Simulation summary

Calculations on the N_O–Al_Hf center in polar orthorhombic hafnium oxide [#29] (charge +3, spin 1/2, on the O site with 3 Hf at a mean 2.10 Å, about C1 symmetry, nucleus: Hf with 7 O at 2.09 to 2.25 Å, 3.17 Å from the atom with the most spin) with r²SCAN on HSE06 geometries (remark: the electron may be partly the host's own; the isotropic part lacks core polarization) yield an isotropic ¹⁷⁷Hf hyperfine coupling a of 13.9 MHz and an axial ¹⁷⁷Hf hyperfine coupling b (A∥ = a + 2b) of 1.31 MHz.